Computed values

As1 Br6 K1 Rb2 (space group Fm-3m, no. 225)
functional: r²SCAN+rVV10
nearest neighbours (As–Br): 2.63 Å
nearest neighbours (K–Br): 3.03 Å
nearest neighbours (Rb–Br): 4.00 Å

Li2GaAlTe4 (space group I-4)
functional: r²SCAN+rVV10
nearest neighbours (Al–Te): 2.62 Å
nearest neighbours (Ga–Te): 2.62 Å
nearest neighbours (Li–Te): 2.74 Å

Ge1 Ni1 Si2 Sr1 (space group I4mm, no. 107)
functional: r²SCAN
nearest neighbours (Ni–Si): 2.31 Å
nearest neighbours (Ni–Ge): 2.45 Å
nearest neighbours (Sr–Ge): 3.12 Å

As2 Ni1 Rh1 Sr1 (space group P4/nmm, no. 129)
functional: r²SCAN
nearest neighbours (Ni–As): 2.40 Å
nearest neighbours (Rh–As): 2.53 Å
nearest neighbours (Sr–As): 3.18 Å

Ba4 H1 P1 S2 (space group Imma, no. 74)
functional: r²SCAN+rVV10
nearest neighbours (Ba–P): 3.13 Å
nearest neighbours (Ba–H): 3.14 Å
nearest neighbours (Ba–S): 3.16 Å

Al1 Na1 Te4 Zn2 (space group I-42m, no. 121)
functional: r²SCAN+rVV10
nearest neighbours (Al–Te): 2.62 Å
nearest neighbours (Zn–Te): 2.67 Å
nearest neighbours (Na–Te): 2.92 Å

B10 Cr1 La2 (space group Pbam, no. 55)
functional: r²SCAN
nearest neighbours (B–B): 1.71 Å
nearest neighbours (Cr–B): 2.22 Å
nearest neighbours (La–B): 2.95 Å

La8RuAg2 (space group C2/m)
functional: r²SCAN
nearest neighbours (La–Ru): 2.67 Å
nearest neighbours (La–Ag): 3.13 Å
nearest neighbours (La–La): 3.35 Å

La5Pb3S (space group P63/mcm)
functional: r²SCAN
nearest neighbours (La–S): 2.96 Å
nearest neighbours (La–Pb): 3.34 Å

Co1 Si1 W1 (space group Pnma, no. 62)
functional: r²SCAN
nearest neighbours (Co–Si): 2.24 Å
nearest neighbours (W–Si): 2.53 Å

Ag1 Cl8 Ir1 Li2 (space group P-1, no. 2)
functional: r²SCAN
nearest neighbours (Ir–Cl): 2.31 Å
nearest neighbours (Ag–Cl): 2.39 Å
nearest neighbours (Li–Cl): 2.45 Å

K2 Pu1 Sb1 Te4 (space group P2/m, no. 10)
functional: r²SCAN+rVV10
nearest neighbours (Sb–Te): 3.10 Å
nearest neighbours (Pu–Te): 3.14 Å
nearest neighbours (K–Te): 3.48 Å

Ge2 La1 Mg5 (space group Immm, no. 71)
functional: r²SCAN
nearest neighbours (Mg–Ge): 2.75 Å
nearest neighbours (La–Ge): 3.20 Å

C6I2F4 (space group P21/c)
functional: r²SCAN+rVV10
nearest neighbours (C–F): 1.33 Å
nearest neighbours (C–C): 1.39 Å
nearest neighbours (C–I): 2.07 Å

Cr2 Mn1 Rb2 Se6 (space group C2/m, no. 12)
functional: r²SCAN+rVV10
nearest neighbours (Mn–Se): 2.50 Å
nearest neighbours (Cr–Se): 2.54 Å
nearest neighbours (Rb–Se): 3.36 Å

Ni5 V1 Zn2 (space group I4/mmm, no. 139)
functional: r²SCAN
nearest neighbours (Ni–Ni): 2.46 Å
nearest neighbours (V–Ni): 2.46 Å
nearest neighbours (Ni–Zn): 2.51 Å

Fe(CO3)(O2) (space group P1)
functional: r²SCAN+U+rVV10
nearest neighbours (C–O): 1.27 Å
nearest neighbours (O–O): 1.29 Å
nearest neighbours (Fe–O): 1.98 Å

AgCoS2 (space group R3m)
functional: r²SCAN
nearest neighbours (Co–S): 2.25 Å
nearest neighbours (Ag–S): 2.42 Å

Al7 Au4 La3 (space group C2/m, no. 12)
functional: r²SCAN
nearest neighbours (Au–Al): 2.57 Å
nearest neighbours (La–Al): 3.18 Å
nearest neighbours (La–Au): 3.19 Å

Dy1 In2 Ni9 (space group P4/mbm, no. 127)
functional: r²SCAN
nearest neighbours (Ni–Ni): 2.36 Å
nearest neighbours (Ni–In): 2.59 Å
nearest neighbours (Dy–Ni): 2.99 Å

Ac3 As1 Cl2 S5 (space group Cc, no. 9)
functional: r²SCAN+rVV10
nearest neighbours (As–S): 2.27 Å
nearest neighbours (Ac–S): 2.90 Å
nearest neighbours (Ac–Cl): 3.02 Å

Hf3NiPd3As4 (space group Pm)
functional: r²SCAN
nearest neighbours (Ni–As): 2.41 Å
nearest neighbours (Pd–As): 2.49 Å
nearest neighbours (Hf–As): 2.58 Å

Co1 Sc1 Te1 (space group F-43m, no. 216)
functional: r²SCAN
nearest neighbours (Co–Sc): 2.61 Å
nearest neighbours (Co–Te): 2.61 Å

Ir2 Ni5 Zn1 (space group Fmm2, no. 42)
functional: r²SCAN
nearest neighbours (Ni–Zn): 2.52 Å
nearest neighbours (Ni–Ir): 2.53 Å
nearest neighbours (Ni–Ni): 2.53 Å

CH10AlFN2O6P2 (space group Cmcm)
functional: r²SCAN+rVV10
nearest neighbours (N–H): 1.03 Å
nearest neighbours (H–C): 1.09 Å
nearest neighbours (P–O): 1.50 Å
nearest neighbours (Al–O): 1.87 Å
nearest neighbours (Al–F): 1.88 Å

Ce5 O13 Y2 (space group R3m, no. 160)
functional: r²SCAN
nearest neighbours (Y–O): 2.11 Å
nearest neighbours (Ce–O): 2.30 Å

Ni5Al (space group Cmmm)
functional: r²SCAN
nearest neighbours (Ni–Ni): 2.45 Å
nearest neighbours (Ni–Al): 2.49 Å

Ti1 Zr8 (space group I4/mmm, no. 139)
functional: r²SCAN
nearest neighbours (Zr–Zr): 3.10 Å
nearest neighbours (Zr–Ti): 3.13 Å

Au1 Pd1 Ti6 (space group Pm-3, no. 200)
functional: r²SCAN
nearest neighbours (Ti–Ti): 2.52 Å
nearest neighbours (Ti–Au): 2.83 Å
nearest neighbours (Ti–Pd): 2.84 Å

Cl6 Mn1 Rb1 Sb1 (space group P312, no. 149)
functional: r²SCAN+U+rVV10
nearest neighbours (Mn–Cl): 2.55 Å
nearest neighbours (Sb–Cl): 2.66 Å
nearest neighbours (Rb–Cl): 3.24 Å

K4 Mn1 Mo3 O12 (space group P-1, no. 2)
functional: r²SCAN+U
nearest neighbours (Mo–O): 1.75 Å
nearest neighbours (Mn–O): 2.06 Å
nearest neighbours (K–O): 2.59 Å

Cr1 O6 Sr2 W1 (space group P21/c, no. 14)
functional: r²SCAN+U
nearest neighbours (W–O): 1.92 Å
nearest neighbours (Cr–O): 1.95 Å
nearest neighbours (Sr–O): 2.58 Å